Computed values

Ir2PbGe in Pmc2_1
functional: PET-OMAD-S (machine-learned potential)
shear modulus (Hill average): 47.66 GPa
Young's modulus (Hill average): 129.0 GPa
highest zone-centre vibration of the computed cell: 281.4 cm⁻¹
Poisson's ratio (Hill average): 0.353
longitudinal speed of sound in a polycrystal: 3.709 km/s
transverse speed of sound in a polycrystal: 1.768 km/s

YSc2H3I6 in Cm
functional: rVV10
shear modulus (Hill average): 15.82 GPa
Young's modulus (Hill average): 40.48 GPa
energy of mixing from ScHI2 and YHI2 in the R3m structure: 7.018 meV/atom
Poisson's ratio (Hill average): 0.279

LiNbIrAl in F-43m
functional: DFT-PBEsol
shear modulus (Hill average): 98.87 GPa
Young's modulus (Hill average): 250.8 GPa
elastic constant C11: 263.5 GPa
elastic constant C12: 139.2 GPa
elastic constant C44: 134.9 GPa
Poisson's ratio (Hill average): 0.269

Ir7NiSnGe3 in Cm
functional: SevenNet-l3i5 (machine-learned potential)
shear modulus (Hill average): 52.09 GPa
Young's modulus (Hill average): 145.1 GPa
highest zone-centre vibration of the computed cell: 245.0 cm⁻¹
energy of mixing from Ir7NiGe4 and Ir7NiSn4 in the C2/m structure: 6.607 meV/atom
Poisson's ratio (Hill average): 0.392
longitudinal speed of sound in a polycrystal: 4.268 km/s

Ti2PtCuAl2 in P-6m2
functional: EAM (force field)
shear modulus (Hill average): 19.56 GPa
Young's modulus (Hill average): 54.88 GPa
elastic constant C11: 128.5 GPa
elastic constant C12: 87.19 GPa
elastic constant C13: 56.21 GPa
elastic constant C33: 196.6 GPa

BaMgGa3 in I-4m2
functional: PET-OMAD-S (machine-learned potential)
shear modulus (Hill average): 27.01 GPa
Young's modulus (Hill average): 66.81 GPa
elastic constant C11: 67.81 GPa
elastic constant C12: 29.38 GPa
elastic constant C13: 29.14 GPa
elastic constant C33: 69.77 GPa

Y3CuPd3Ga4 in Imm2
functional: PET-MAD-S 1.6 (machine-learned potential)
shear modulus (Hill average): 32.13 GPa
Young's modulus (Hill average): 86.90 GPa
highest zone-centre vibration of the computed cell: 220.0 cm⁻¹
energy of mixing from Y3Pd4Ga4 and Y3Cu4Ga4 in the Immm structure: 2.681 meV/atom
Poisson's ratio (Hill average): 0.352
longitudinal speed of sound in a polycrystal: 4.327 km/s

Ta5V4Mo in Cm
functional: MACE-MPA-0 (machine-learned potential)
shear modulus (Hill average): 47.39 GPa
Young's modulus (Hill average): 131.7 GPa
highest zone-centre vibration of the computed cell: 212.1 cm⁻¹
energy of mixing from V9Mo and Ta9Mo in the C2/m structure: 22.86 meV/atom
Poisson's ratio (Hill average): 0.389
longitudinal speed of sound in a polycrystal: 4.574 km/s

In3SbS6 in P2_1/m
functional: MACE-MPA-0 (machine-learned potential)
shear modulus (Hill average): 12.10 GPa
Young's modulus (Hill average): 29.47 GPa
Poisson's ratio (Hill average): 0.218
longitudinal speed of sound in a polycrystal: 2.779 km/s
transverse speed of sound in a polycrystal: 1.669 km/s
elastic Debye temperature: 187.5 K

Ta9V3Nb2 in P1
functional: PET-OMat-S (machine-learned potential)
shear modulus (Hill average): 27.89 GPa
Young's modulus (Hill average): 79.57 GPa
highest zone-centre vibration of the computed cell: 200.5 cm⁻¹
energy of mixing from Ta6Nb and V6Nb in the R-3 structure: 27.58 meV/atom
Poisson's ratio (Hill average): 0.426
longitudinal speed of sound in a polycrystal: 4.015 km/s

RbTlIn2I4 in P2/m
functional: optB88-vdW
shear modulus (Hill average): 5.85 GPa
Young's modulus (Hill average): 15.57 GPa
Poisson's ratio (Hill average): 0.331
longitudinal speed of sound in a polycrystal: 2.210 km/s
transverse speed of sound in a polycrystal: 1.112 km/s
elastic Debye temperature: 104.3 K

Hf2ZrO in Pnna
functional: SevenNet-l3i5 (machine-learned potential)
shear modulus (Hill average): 41.33 GPa
Young's modulus (Hill average): 111.8 GPa
Poisson's ratio (Hill average): 0.353
longitudinal speed of sound in a polycrystal: 4.134 km/s
transverse speed of sound in a polycrystal: 1.972 km/s
elastic Debye temperature: 251.4 K

Au4Cu in I4/mmm
functional: EAM (force field)
shear modulus (Hill average): 28.70 GPa
Young's modulus (Hill average): 81.71 GPa
Poisson's ratio (Hill average): 0.424
longitudinal speed of sound in a polycrystal: 3.468 km/s
transverse speed of sound in a polycrystal: 1.262 km/s
elastic Debye temperature: 170.4 K

Ti4SiN3 in P6_3/mmc
functional: PET-MAD-S 1.6 (machine-learned potential)
shear modulus (Hill average): 131.3 GPa
Young's modulus (Hill average): 324.4 GPa
elastic constant C11: 347.6 GPa
elastic constant C12: 107.0 GPa
elastic constant C13: 145.9 GPa
elastic constant C33: 351.9 GPa

Cs5AuP2 in R-3m
functional: PET-OMAD-S (machine-learned potential)
shear modulus (Hill average): 7.43 GPa
Young's modulus (Hill average): 19.70 GPa
elastic constant C11: 32.13 GPa
elastic constant C12: 17.81 GPa
elastic constant C13: 6.18 GPa
elastic constant C33: 44.22 GPa

Zr3Ti3GaBiSb in P-6
functional: MACE-MPA-0 (machine-learned potential)
shear modulus (Hill average): 61.30 GPa
Young's modulus (Hill average): 156.5 GPa
highest zone-centre vibration of the computed cell: 234.8 cm⁻¹
energy of mixing from Zr3Ti3GaSb2 and Zr3Ti3GaBi2 in the P-62m structure: 0.390 meV/atom
Poisson's ratio (Hill average): 0.276
longitudinal speed of sound in a polycrystal: 5.171 km/s

MgHfNiZn in F-43m
functional: PET-OMat-S (machine-learned potential)
shear modulus (Hill average): 46.11 GPa
Young's modulus (Hill average): 120.6 GPa
elastic constant C11: 144.5 GPa
elastic constant C12: 84.78 GPa
elastic constant C44: 61.69 GPa
Poisson's ratio (Hill average): 0.308

Ba2Ge2AsP3 in C2
functional: DFT-PBEsol
shear modulus (Hill average): 21.76 GPa
Young's modulus (Hill average): 56.81 GPa
highest zone-centre vibration of the computed cell: 369.9 cm⁻¹
energy of mixing from BaGeP2 and BaGeAs2 in the I-42d structure: 1.936 meV/atom
Poisson's ratio (Hill average): 0.305
longitudinal speed of sound in a polycrystal: 4.059 km/s

LaAgO in P4/nmm
functional: MACE-MPA-0 (machine-learned potential)
shear modulus (Hill average): 26.75 GPa
Young's modulus (Hill average): 68.70 GPa
elastic constant C11: 98.44 GPa
elastic constant C12: 34.27 GPa
elastic constant C13: 34.60 GPa
elastic constant C33: 76.58 GPa

Ga5NP4 in I-4
functional: GFN1-xTB (tight binding)
shear modulus (Hill average): 40.44 GPa
Young's modulus (Hill average): 102.0 GPa
elastic constant C11: 117.7 GPa
elastic constant C12: 43.88 GPa
elastic constant C13: 52.53 GPa
elastic constant C33: 108.4 GPa

Ta2Nb9 in C2/m
functional: PET-OMat-S (machine-learned potential)
shear modulus (Hill average): 15.28 GPa
Young's modulus (Hill average): 44.53 GPa
Poisson's ratio (Hill average): 0.457
longitudinal speed of sound in a polycrystal: 4.401 km/s
transverse speed of sound in a polycrystal: 1.244 km/s
elastic Debye temperature: 160.2 K

Ti2NbCu12 in I4/m
functional: PET-OMat-S (machine-learned potential)
shear modulus (Hill average): 38.68 GPa
Young's modulus (Hill average): 106.2 GPa
elastic constant C11: 179.0 GPa
elastic constant C12: 119.5 GPa
elastic constant C13: 118.8 GPa
elastic constant C33: 178.1 GPa

Hg4S3Te in Pmn2_1
functional: Stillinger-Weber (force field)
shear modulus (Hill average): 21.06 GPa
Young's modulus (Hill average): 56.64 GPa
highest zone-centre vibration of the computed cell: 345.5 cm⁻¹
Poisson's ratio (Hill average): 0.345
longitudinal speed of sound in a polycrystal: 3.357 km/s
transverse speed of sound in a polycrystal: 1.635 km/s

Ta3WAs4 in Cc
functional: SevenNet-l3i5 (machine-learned potential)
remark: doubtful: it relaxed to a cell whose proportions differ from the given one's by over 8%
shear modulus (Hill average): 58.76 GPa
Young's modulus (Hill average): 156.1 GPa
highest zone-centre vibration of the computed cell: 245.2 cm⁻¹
energy of mixing from WAs and TaAs in the Pnma structure: -13.60 meV/atom
Poisson's ratio (Hill average): 0.328
longitudinal speed of sound in a polycrystal: 4.330 km/s